Computed values

compound	symmetry	system	functional	remark	result
Cu2CdSiSe3S	No. 31	temperature: 300	HSE	-	c-axis lattice thermal conductivity at 300 K from the Boltzmann transport equation with HSE06 3.24 W/m-K
Nb4AlC2	Cmcm	-	phonons alone in r2SCAN, at 300 K	-	electronic mean free path ℓ at T = 300 K from r²SCAN, with any spin–orbit coupling correction included 4.8 nm; ρ_ph(300 K) 39.56 uOhm cm
Ti4GaC2	P63/mmc	-	r2SCAN+rVV10, for the best-conducting or the mean polarisation	above a zero of ε1 at 1.26 eV that is too damped to count	lowest plasmon resonance energy (max-conductivity or avg. polarization) 16.93 eV
Ba7In3O2	Cmmm	-	rev-vdW-DF2	-	ΔH_f -1.19 eV per atom
Cr4GeSe8	No. 216	-	r²SCAN	the magnetic order is undecided	total magnetic moment per atom 0.00 μ_B/atom
LiMgGaF6	P42nm	-	r2SCAN0	-	computed E_g (direct) 10.34 eV; density 3.86 g/cm3; ΔE vs. competing phases -18 meV/atom
Sc2In2S	No. 166	-	r²SCAN	-	mean atomic volume 22.6 A^3/atom
Cu2InBS4	No. 82	-	r²SCAN	-	pressure coefficient dν/dP of the highest optical mode at Γ 8.43 cm⁻¹ per GPa; Grüneisen constant of the highest-wavenumber vibration at the Brillouin zone centre 1.33; dω/dP of the highest Raman-active mode 8.43 cm⁻¹ per GPa; smallest zone-centre mode Grüneisen parameter γ_i (ω > 50 cm⁻¹) 0.43; bulk modulus under hydrostatic pressure 92 GPa; highest Γ-point phonon frequency without LO–TO splitting 583 cm-1
YRhGa3Ge	No. 139	without spin polarization	r²SCAN	-	mean atomic volume 18.9 A^3/atom
Li2HgSnTe4	No. 121	-	AMSET without the carriers' screening of phonons (r2SCAN's bands fitted to HSE06's, with spin-orbit coupling)	-	hole mobility at 600 K (AMSET) 14 cm²/Vs; maximum p-type power factor at 600 K from AMSET 8.7 μW/(cm K²); Seebeck coefficient calculated with AMSET at 600 K and a hole concentration of 10¹⁹ cm⁻³ 375 μV K⁻¹; figure of merit zT at 600 K and optimal hole doping, using an assumed value of κ_l 0.37; second-best-axis μ_p at 600 K computed with AMSET 15 cm²/Vs; polar optical phonon scattering rate of holes in the pure crystal at 600 K 173.6 per ps
CaWO4	I41/a	-	r²SCAN	-	phonon thermal conductivity κ_ph in the direction where it is highest, from the Boltzmann equation with r2SCAN at 300 K 2.92 W/m-K; r2SCAN gain in phonon thermal conductivity at 300 K with all elements monoisotopic 0.36 %
BaZn3Al2	P6/mmm	(20-21) surface	r2SCAN+rVV10	-	surface energy σ 0.81 J/m2
Cu2GaS3	No. 9	-	Boltzmann equation in r2SCAN	-	mean relative phonon linewidth at 300 K (BTE, r2SCAN) 2.11 %
Ti3Pd2	P4/mmm	-	r²SCAN	-	density 7.49 g/cm3; ΔE vs. competing phases 57 meV/atom; cohesive energy (E_coh) 4.89 eV per atom; electronic DOS g(E_F) 0.90 per eV per atom
brownmillerite-type Sr2MnGaO5	-	-	r²SCAN	-	bulk elastic modulus 127 GPa
Sm2Rh3Ga9	No. 63	-	r²SCAN	-	ω_p,mid/ω_p,max (principal values) 0.98; solar absorptance α_s (flat surface) 47 %; visible light transmittance of a film 10 nm thick 16 %; −ε′/ε″ (633 nm) 0.00; spectral reflectance at 633 nm 52 %; 633 nm reflectivity contrast between light polarizations 1 points
TiNbAlC	No. 164	-	r²SCAN	-	mean atomic volume 14.2 A^3/atom
ZnNb3Se6	No. 182	-	Meep, on r2SCAN	-	WGP extinction ratio at 365 nm 18.4 dB; transmittance of the wire-grid polariser at a wavelength of 365 nm 71 %
Ca2YAu3	No. 65	-	the Boltzmann equation for a metal (on r2SCAN's electron-phonon coupling, with PBEsol's spin-orbit correction)	-	electronic mean free path ℓ at T = 300 K from r²SCAN, with any spin–orbit coupling correction included 7.5 nm; ρ_ph(300 K) 20.79 uOhm cm; ρ(300 K) for 8 nm × 8 nm wire (r2SCAN, SOC-corrected where applicable) 23.7 uOhm cm; electron transport relaxation time τ_tr at 300 K (Drude model, r2SCAN, incl. any SOC correction) 10.1 fs; ratio of worst-direction to best-direction resistivity in r2SCAN, after any SOC correction 2.13; r2SCAN electron-phonon resistivity at 300 K in the lowest-resistivity direction, including any SOC correction 15.92 uOhm cm
Ca2BiO2(AsO4)	No. 36	-	AMSET without the carriers' screening of phonons (r2SCAN's bands fitted to HSE06's, with spin-orbit coupling)	-	relative contribution of polar optical phonons to electron scattering in the pure crystal at 600 K 96 %; best-to-worst-axis S²σ ratio at 600 K from AMSET, at the electron concentration that maximizes the best-axis S²σ 19.5; (S²σ)_max along the best-performing axis (n-type, T = 600 K, AMSET) 6.0 μW/(cm K²); electron conductivity σ_n at 600 K (10¹⁹ electrons/cm³, AMSET) 4 S/cm; μ_e (n = 10¹⁹ cm⁻³, 600 K, AMSET) 2 cm²/Vs
YAgW2O8	C2/m	-	r2SCAN with independent particles and HSE06's gap, where absorption reaches 1 per μm	-	photon energy at α = 1 × 10⁴ cm⁻¹ 4.80 eV
SrSn4	No. 63	(010)-oriented surface	r²SCAN	-	surface energy σ 0.40 J/m2
Cu2ZnSiTe2S2	C2	-	r2SCAN+rVV10	-	bulk elastic modulus 73 GPa
Zr3AlC	No. 63	-	r2SCAN, intrinsic part, bands filled at 300 K	-	SHC for spin along the spin-current direction (r2SCAN) 28 ħ/e S/cm; σ_SH (r2SCAN) -46 ħ/e S/cm